Simulation summary

Task: estimate the DFT (r2SCAN) result for CdPt5Sb (P4/mmm).
Answer: Vzz(Cd) 0.19 ×10²¹ V/m², EFG asymmetry (Cd) 0.00, Vzz(Sb) -2.49 ×10²¹ V/m², EFG asymmetry (Sb) 0.00, magnitude of CQ(Sb) 32.7 MHz and highest Sb NQR frequency 9.82 MHz

Q: What does DFT (r2SCAN) give for Sr3Pd2Sn3 (Cmcm)?
A: The plasma energy ħω_p is 3.08 eV, the RMS Fermi velocity is 3.63 ×10⁵ m/s, the resistivity–mean free path product (ρλ) is 21.2 ×10⁻¹⁶ Ω m², the minimum plasma energy ħω_p is 2.54 eV, the maximum plasma frequency is 3.79 eV and the resistivity–mean free path product along the best axis is 14.5 ×10⁻¹⁶ Ω m².

Task: estimate the DFT (r2SCAN) result for TiNb3Ga2C2 (P3m1).
Answer: mean atoms-in-molecules (AIM) charge on Ti 1.52 e, mean atoms-in-molecules (AIM) charge on Nb 1.26 e, mean atoms-in-molecules (AIM) charge on Ga -0.74 e and mean atoms-in-molecules (AIM) charge on C -1.91 e

Q: What does DFT (r2SCAN) give for PtCuSb (Cmce)?
A: The ratio of absorption cross-section to particle volume for a small sphere suspended in water at wavelengths of 400 to 700 nm is 17 μm²/μm³ and the ratio of absorption cross-section to particle volume for a small sphere suspended in water at wavelengths of 700 to 1350 nm is 3.8 μm²/μm³.

Q: What does r2SCAN+rVV10 give for Bi2CaF12 (P-1)?
A: The C24 is -1.2 GPa, the C25 is -2.8 GPa, the C26 is 1.2 GPa, the C34 is -2.5 GPa, the C35 is -0.7 GPa and the C36 is 3.0 GPa.

Task: estimate the DFT (r2SCAN) result for Al4Ga3MgCa2 (P-4m2).
Answer: N_3d(EF) of Ca in states/(eV·Ca atom) 0.22, N_4s(EF) of Ga in states/(eV·Ga atom) 0.042, N_4p(EF) of Ga in states/(eV·Ga atom) 0.18 and N_3p(EF) of Al in states/(eV·Al atom) 0.18

Q: What does DFT (r2SCAN) give for AmNpO5 (C2/c)?
A: The electron effective mass for density of states calculations is 3.6 m_0, the Nc at 300 K is 1.7e+20 cm^-3, the splitting between the lowest CB and the next like-spin CB is 0.22 eV, the energy of the opposite-spin conduction band minimum above the CBM is 1.22 eV, the hole eff. mass is 1.7 m_0 and the effective hole mass for density of states calculations is 1.5 m_0.

Q: What does DFT (r2SCAN) give for ZrHf3 (P63/mmc)?
A: The imaginary part of the interband dielectric function at 3 eV is 19 and the imaginary part of the interband dielectric function at 5 eV is 6.5.